First-principles data

Calculations on ScZr3MoTc7 in No. 8 with r²SCAN yield a total magnetic moment per atom of 0.00 μB/atom.
Calculations on ScTiTe in No. 62 with r2SCAN+rVV10 (remark: the magnetic order is undecided) yield a total magnetic moment per atom of 0.00 μB/atom.
With r2SCAN+rVV10, we obtain for Hg2Zn3Se3 in No. 25 a total magnetic moment per atom of 0.00 μB/atom.
Calculations on Zn2WMo2O8 in No. 36 with r²SCAN yield a total magnetic moment per atom of 0.00 μB/atom.
With r²SCAN, we obtain for BaGe2B6 in R3m a total magnetic moment per atom of 0.00 μB/atom.
Calculations on VMoN2 in No. 187 with r²SCAN yield a total magnetic moment per atom of 0.00 μB/atom.
With rev-vdW-DF2, we obtain for Pb3AsF3 in No. 156 a total magnetic moment per atom of 0.00 μB/atom.
With r²SCAN, we obtain for Lu2ScAlO6 in No. 14 a total magnetic moment per atom of 0.00 μB/atom.
With r²SCAN, we obtain for K2NaTlZn6O8 in No. 1 a total magnetic moment per atom of 0.00 μB/atom.
Calculations on TmH2 in No. 225 with r²SCAN (remark: 4f moments left out) yield a total magnetic moment per atom of 0.00 μB/atom.
With HSE, we obtain for CsGaSBr2 in No. 2 a total magnetic moment per atom of 0.00 μB/atom.
With HSE, we obtain for Be3AlPSe3 in Pmc21 a total magnetic moment per atom of 0.00 μB/atom.
With r²SCAN, we obtain for Ta2WSi6 in No. 21 a total magnetic moment per atom of 0.00 μB/atom.
Calculations on GaVO4 in No. 13 with HSEsol yield a total magnetic moment per atom of 0.00 μB/atom.
Calculations on YRh5 in P6/mmm with r²SCAN yield a total magnetic moment per atom of 0.00 μB/atom.
With r2SCAN+U, we obtain for GaMoO3 in No. 194 a total magnetic moment per atom of 0.00 μB/atom.
Calculations on K3C4S in No. 166 with r2SCAN+rVV10 yield a total magnetic moment per atom of 0.00 μB/atom.
Calculations on SrBe2B in No. 12 with r2SCAN+rVV10 yield a total magnetic moment per atom of 0.00 μB/atom.
Calculations on ordered Hg0.5Cd0.5Te in No. 122 with r²SCAN yield a total magnetic moment per atom of 0.00 μB/atom.
With r²SCAN, we obtain for Ti2GeO6 in No. 136 a total magnetic moment per atom of 0.00 μB/atom.
With r²SCAN, we obtain for LuSb3O6 in No. 7 a total magnetic moment per atom of 0.00 μB/atom.
Calculations on MgGe4S2 in No. 166 with HSE06+D3 yield a total magnetic moment per atom of 0.00 μB/atom.
With r²SCAN, we obtain for Li3Hf2TaIr2PtGa2Si in No. 8 a total magnetic moment per atom of 0.00 μB/atom.
Calculations on NbO2 in No. 14 with r2SCAN+rVV10 yield a total magnetic moment per atom of 0.00 μB/atom.
With r²SCAN, we obtain for AgHgAl2SbTe3 in Pmm2 a total magnetic moment per atom of 0.00 μB/atom.
With r2SCAN+D4, we obtain for Bi2S3 in No. 164 a total magnetic moment per atom of 0.00 μB/atom.
Calculations on K2ZnSnTe4 in No. 121 with r2SCAN+rVV10 yield a total magnetic moment per atom of 0.00 μB/atom.
With HSE, we obtain for BiNbO4 in No. 15 a total magnetic moment per atom of 0.00 μB/atom.
Calculations on Ti3AgN in No. 221 with r²SCAN yield a total magnetic moment per atom of 0.00 μB/atom.
Calculations on CsHo2Te3 in P-6m2 with r²SCAN (remark: 4f moments left out; the magnetic order is undecided) yield a total magnetic moment per atom of 0.04 μB/atom.
With r²SCAN, we obtain for YGeTe3 in No. 148 a total magnetic moment per atom of 0.00 μB/atom.
Calculations on InTa7O19 in No. 188 with HSE yield a total magnetic moment per atom of 0.00 μB/atom.